Within r2SCAN+rVV10, the reaction H* → H(g) (desorption of a radical) at a surface C atom at a step's edge on H-passivated 4H-SiC(0001) surface with bilayer steps (2.62 nm² surface cell) is found to have a length of the C-H bond before it breaks of 1.10 Å.